{"formula": "BaCu2SnS4", "sg": "I222", "case": "at 4 GPa", "xc": "HSE06", "computed smallest direct gap [eV]": 1.849, "measured": "BaCu2SnS4 (P31) at ambient pressure: band gap = 1.95 eV"}
{"formula": "HfPtS₄", "sg": "P1̄", "case": "at the lattice parameters of HfPtSe₄", "xc": "LDA", "remark": "doubtful: a control may not isolate what it is meant to, or may not be quite as described", "computed smallest direct gap [eV]": 0.990}
{"formula": "MgZnAl₄Se₈", "sg": "R3m", "xc": "HSE06", "computed smallest direct gap [eV]": 1.714}
{"formula": "C3H9ClSi", "sg": "P21/m", "case": "+2% biaxial strain in the (100) plane", "xc": "HSE12s", "computed smallest direct gap [eV]": 7.273}